MgHfIr₂ (space group P4/mmm) / r²SCAN / magnesium electric field gradient (Vzz) -0.07 ×10²¹ V/m² / EFG asymmetry parameter η at the Mg site 0.00 / Mg quadrupolar coupling magnitude 0.331 MHz / highest NQR transition frequency for Mg 0.099 MHz / hafnium electric field gradient (Vzz) 4.28 ×10²¹ V/m² / EFG asymmetry parameter η at the Hf site 0.00
Ba₁₂Pt₅As (space group C2/m) / r2SCAN+rVV10 / arsenic electric field gradient (Vzz) 1.45 ×10²¹ V/m² / EFG asymmetry parameter η at the As site 0.11 / As quadrupolar coupling magnitude 10.9 MHz / highest NQR transition frequency for As 5.46 MHz
TaMn₃Ni₁₂ (space group P4/mmm) / r²SCAN / tantalum electric field gradient (Vzz) 0.19 ×10²¹ V/m² / EFG asymmetry parameter η at the Ta site 0.00 / Ta quadrupolar coupling magnitude 14.5 MHz / highest NQR transition frequency for Ta 3.11 MHz
Rb₂PtTeS (space group Imm2) / r2SCAN+rVV10 / rubidium electric field gradient (Vzz) 3.58 ×10²¹ V/m² / EFG asymmetry parameter η at the Rb site 0.65 / Rb quadrupolar coupling magnitude 11.5 MHz / highest NQR transition frequency for Rb 6.16 MHz / tellurium electric field gradient (Vzz) -35.6 ×10²¹ V/m² / EFG asymmetry parameter η at the Te site 0.34